Calculated properties

AuBi2Sb [R-3m], (10-10) surface, 6.2 Å film | r2SCAN meta-GGA | work function Φ: 4.46 eV
MoNiAs (molybdenum nickel arsenide) [P-62m, No. 189], (10-10)-oriented surface, 20.6 Å film | N12 (remark: doubtful: it includes the strain energy of another functional's geometry) | surface energy γ: 2.22 J/m²
MgZn2WO6 [R3], Cu substituting for Zn (3-fold site), 1 in 8 | AM05 (remark: doubtful: it includes the strain energy of another functional's geometry) | energy of substitution: 2.73 eV
ordered BiSbSe1.5Te1.5, Sb(Te) (q = 0) (6-fold site) in a sheet, 20-atom cell | HISS | electron affinity (EA): 5.17 eV